DFT results

gas-phase reaction BiHMe2 → BiMe2 + H by PBE0-D3(BJ) => R(Bi-H_LG) in the reactant, LG = leaving group 1.794 angstrom, total Wiberg-Mayer bond order to the leaving ligand 0.96, relaxed force constant of the cleaved bond, before cleavage 190 N/m, atoms-in-molecules (AIM) charge on the leaving ligand in the reactant -0.31 e, electronic dissociation energy to unrelaxed fragments 263 kJ/mol